According to LDA (VWN), Ti2Ge [I4/mcm] has a computed bandgap energy of 0.00 eV.

According to r2SCAN+D3(BJ), orthorhombic GeH₃Cl [#36] (under 2 GPa) has a computed bandgap energy of 5.06 eV.

At the HISS level, orthorhombic Mg₅Ag₆Pb [#71] shows a computed bandgap energy of 0.00 eV.

At the r²SCAN level, SnCdSSe [P2/m] shows a computed bandgap energy of 0.15 eV.

At the HSE06@PBE level, an isolated sheet of Sb₂S₃ (uniaxial Δa/a0 = +0.8%, with a the shortest lattice vector) shows a computed bandgap energy of 1.94 eV.

According to optPBE-vdW, tetragonal CaPdCl₄ [#140] (at the lattice parameters of CaCuCl₄) has a computed bandgap energy of 0.63 eV.

At the r2SCANh level, BaCaSeTe [Cm] shows a computed bandgap energy of 2.50 eV.

At the GLLB-SC level, tetragonal NaCu₂VS₄ [#111] (+2.4% uniaxial strain parallel to [110]) shows a computed bandgap energy of 1.66 eV.

At the DFT-LDA level, orthorhombic Na₂HgSnS₂Te₂ [#42] (+1.5% uniaxial strain parallel to [001]) shows a computed bandgap energy of 0.00 eV.

According to LAK, tetragonal CdSnTe₂ [#123] has a computed bandgap energy of 0.00 eV.

According to DFT-LDA, orthorhombic Fe₂PtNi₅ [#65] has a computed bandgap energy of 0.00 eV.

According to HSE, monoclinic Ba₄PtPd [#12] has a computed bandgap energy of 0.00 eV.

According to optPBE-vdW, trigonal Sn₂PtS₃Se₃ [#156] (under 4.5 GPa) has a computed bandgap energy of 0.00 eV.

According to HSE, rhombohedral Pb₄S₂SeTe [#160] (20% unlike-species pairs, R3m ordering) has a computed bandgap energy of 0.92 eV.

At the GGA-PBEsol level, orthorhombic TaWIr₃Co₃ [#38] (under 10 GPa) shows a computed bandgap energy of 0.00 eV.

According to HLE17, orthorhombic CIN [#59] has a computed bandgap energy of 4.31 eV.

According to HSE, tetragonal Cs₂NaVClF₅ [#107] (alternating spin-up and spin-down (101) planes) has a computed bandgap energy of 3.66 eV.

At the N12 level, CoCu3Pt4 [P4/mmm] (on the lattice of CoCu3Al4) shows a computed bandgap energy of 0.00 eV.

According to HSE, MgZnNa4Si2Se8 [Amm2] (at 2 GPa) has a computed bandgap energy of 2.33 eV.

When unstrained Nb5Si3 (I4/mcm) is measured, the band gap is 0 eV (metallic, no gap). At the GGA-PBEsol level, tetragonal Nb₅Si₃ [#140] (+3% [100] uniaxial strain, lateral dimensions fixed) shows a computed bandgap energy of 0.00 eV.

According to TM, CdMnAu2 [Fm-3m] has a computed bandgap energy of 0.00 eV.

At the HSE06+D3(BJ) level, 1T-VSe₂ (under 0.5 GPa) shows a computed bandgap energy of 0.00 eV.

At the r2SCAN+rVV10 level, cubic TaIr₂ [#227] (at the lattice parameters of TaCo₂) shows a computed bandgap energy of 0.00 eV.

In the lab, unstrained NbSe2 (trigonal prismatic polymorph) shows a band gap of 0 eV (a metal, no gap). At the r2SCAN+D3(BJ) level, 1T-NbSe₂ (+2.4% [1-100] uniaxial strain, lateral dimensions fixed) shows a computed bandgap energy of 0.00 eV.